compound; system; theory; remark; result
the gas-phase dissociative ionization e⁻ + Re(O)H → ReH⁺ + O + 2 e⁻; -; r²SCAN-D4//ωB97X-D3(BJ); "not checked against measurements; includes a large, rough spin-orbit shift; a ground state's spin is unsure"; thermochemical threshold Eth(0 K) 14.05 eV
methylated a-SiO2 (SiOCH model) with 2.8 Si-CH3 and 1.4 OH per nm²; reaction Ru(acac)2(CO)2 → Ru(acac)2(CO)* + CO (Ru(acac)2(CO)2 = bis(acetylacetonato)dicarbonylruthenium), 1.45 nm² of surface per supercell; ωB97M-V//r²SCAN+rVV10; "not checked against measurements; one patch of a glass that a learned potential made; the slab may have a lower form"; "ΔE, separated reactants → adsorbed products -0.21 eV; ΔE_rxn (separated reactants → separated products) 0.04 eV; product desorption energy 0.26 eV"
gas-phase dissociative ionization e⁻ + Hf(NMe2)2 → Hf(NMe2) + NMe2⁺ + 2 e⁻; -; CCSD(T)//ωB97X-D3(BJ); "not checked against measurements; a ground state's spin is unsure; the ion is taken intact, though it has a lower isomer"; thermochemical threshold Eth(0 K) 13.01 eV
aqueous cleavage of the Si-N bond of SiF3-NHSiH3 (a cluster model of silicon nitride) by acetic acid; 3 additional explicit H₂O, etchant at 1 mol L⁻¹, associative reaction path; r²SCAN-D4/SMD//B3LYP-D4; "this method missed its lab check; the change with temperature is unreliable; ωB97M-V's Si-N barriers are far below those from measured etch rates"; lg(k/s⁻¹) per bond from Eyring theory at 80 °C and c(etchant) = 1 mol/L 7.1
gas-phase elimination of an atomic bromine anion from AsF2Br⁻ to leave AsF2; -; ωB97M-V//ωB97X-D3(BJ); not checked against measurements; D(0 K) 0.97 eV
hydrogenated amorphous silicon carbide (SiC:H) with 42% H (modelled as Si40C44H60); reaction Si-Si + NH3 → Si-NH2 + H-Si of one molecule with one Si-Si bond, at one 2.39 Å bond picked for a low transition state, with the attacked Si bonded to 2 C and 2 Si, and the leaving Si to 1 H, 2 C and 1 Si at angles of 98°, 116° and 116° to the bond; r²SCAN+rVV10; the glass is a bond-switching model; "computed zone-centre energy gap of the cell prior to the molecule's arrival 2.84 eV; computed zone-center band gap of the supercell with the intact molecule next to the reaction site 2.79 eV; computed Eg(Γ) at the transition state 1.82 eV; computed product-state energy gap of the cell at the Gamma point 2.73 eV"
Ta at the Σ13 (31-40)[0001] symmetric tilt grain boundary in hcp Ru; substituting for Ru 2.5 Å from the boundary plane, one solute atom per 0.83 nm²; r2SCAN; this method missed its lab check; E_seg vs. substitutional solute in bulk Ru (E_seg < 0: segregation favored) -0.49 eV
an O vacancy with 2 Al in place of Zr and Hf beside it near the interface of orthorhombic Hf0.5Zr0.5O2(100) on amorphous SiO2; 0.7 Å into the orthorhombic Hf0.5Zr0.5O2 from interface 1; TASK; "one site in one model; a metastable level in HSE06; includes a wider rearrangement of the stack; the same calculation in HSE06 missed its lab check"; Et − EV (-1/-2, o-Hf0.5Zr0.5O2) 4.63 eV
gaseous SiMe3(OiPr); -; PBE0-D3(BJ); -; "dipole moment μ 0.96 D; energy of the highest occupied molecular orbital -7.51 eV; computed HOMO/LUMO gap, ΔEH-L 7.26 eV; ZPE 549.6 kJ mol⁻¹; molar entropy under standard conditions of pressure, 298 K 453 J/(mol K); harmonic IR peak position of the most intense band 1060 1/cm"
aq. H2O2 oxidation of Si(OH)3-SnH3 (Si-Sn bond, SiGeSn cluster model); extra explicit H2O: 3, etchant: 1 mol/L, path: alternative to lowest found, mechanism: multistep oxidation; ωB97M-V/C-PCM//B3LYP-D4; "this method missed its lab check; probably too high, as this functional overestimates saddles with a long O-O bond"; free energy of activation ΔG_act (25 °C, max. rise from reactants or any prior minimum) 99.1 kJ mol⁻¹
pristine C54-TiSi2(001); "reaction Hf(NMe2)4 → C8H23HfN4* + H* (by C-H scission; Hf(NMe2)4 = tetrakis(dimethylamido)hafnium) at a full inhibitor layer of acetylacetone (enol) (bound by Hacac → C5H7O2* + H*; 2.6 per nm²), 1.57 nm² of surface per supercell"; optB88-vdW//r²SCAN+rVV10; "not checked against measurements; other bonds change too; the slab has a lower form"; ΔE, separated reactants → adsorbed products -0.53 eV
Ti(NH2)Br4* → TiBr4* + NH2* on N/Ti-terminated TiN(100); -; r²SCAN+rVV10//rev-vdW-DF2; the same calculation in rev-vdW-DF2 missed its lab check; intrinsic activation energy of the surface step, from the adsorbed reactant 1.20 eV
gaseous C4H3N2 (SMILES [c]1cncnc1); -; ωB97M-V//ωB97X-D3(BJ); not checked against measurements; adiabatic IE 8.87 eV
gaseous Cu(O2CH); name: (formato)copper; ωB97M-V//ωB97X-D3(BJ); "not checked against measurements; the double hybrid and the other functionals disagree"; "vertical IP 9.38 eV; adiabatic IE 8.99 eV"
amorphous Ga-Zn oxide (Ga:Zn = 2:1); "O atom (neighbours Ga at 1.81 Å (which has 4 O), Ga at 1.87 Å (5 O), Zn at 2.13 Å (4 O); 2.39 Å from the defect) at interstitial H (charge 0; as H on metal; nearest metals Zn at 1.8 Å, Zn at 1.9 Å, Zn at 2.8 Å, Zn at 3.1 Å and Ga at 3.3 Å)"; LAK on r²SCAN geometries; "a learned potential made the glass; this form is never the stable one in HSE06"; "s-projected atomic spin population (PAW sphere) 0.004 electrons; p-orbital spin population in the atom's PAW sphere 0.051 electrons"
bare (110) face of molybdenum; "reaction Mo(CO)6 → Mo(CO)5* + CO* at a full inhibitor layer of bis(dimethylamino)dimethylsilane (bound by SiMe2(NMe2)2 → SiC6H17N2* + ½ H2; 2.0 per nm²), 1.54 nm² of surface per supercell"; optB88-vdW//r²SCAN+rVV10; "not checked against measurements; the inhibitors move aside, over an unknown barrier"; ΔE, separated reactants → adsorbed products -2.61 eV